formula; symmetry; system; method; remark; common logarithm of the permeability coefficient in atoms per metre per second at 100 °C; common logarithm of the permeability coefficient in atoms per metre per second at 400 °C
VSi2; #180; interstitial B diffusion, along [001], the fastest diffusion direction, p(B2H6) = p(H2) = 1 bar, assuming a dilute solution and no compound formation; r2SCAN + harmonic transition-state theory; "not checked against measurements; reaching this path from the most stable site may cost more"; -22.0; 0.2